First-principles data

At the LAK on r2SCAN geometries level, the O atom (of those within 4 Å) whose 1s level changes most at interstitial H (charge -1) in low-density non-crystalline InGaZnO₄ (mass density 5.53 g/cm³) (remark: such values missed their lab check; a learned potential made the glass; some sites include a lasting rearrangement of the glass; most sites probably have a lower form) shows a size of the quadrupole coupling C_Q of ¹⁷O (mean over the 4 sites where it's bonded to 2 In, 1 Ga and 1 Zn) of 2.75 MHz.